1. Hg2As3I (C2/c), (001) surface, 16.6 Å film: GGA-PBE average distance from each atom to its closest neighbor 2.615 Å, vertical distance between the film's topmost and bottommost nuclei 15.87 Å, smallest interatomic separation 2.439 Å
2. LaRhGe3 (I4mm, #107), (100) face, slab thickness = 6.6 Å: r²SCAN vacuum work function 3.97 eV
3. Ag3As (P6_3/mmc, #194), neutral interstitial silver, 24-atom cell, Ag-rich growth conditions: r²SCAN E_f 1.29 eV
4. NbTiC2 (P4/mmm, #123): GGA-PBEsol lattice constant a 3.100 Å, lattice constant c 4.369 Å, crystal density 6.518 g/cm³, average distance from each atom to its closest neighbor 2.184 Å, average distance from C to its 6 nearest neighbors 2.190 Å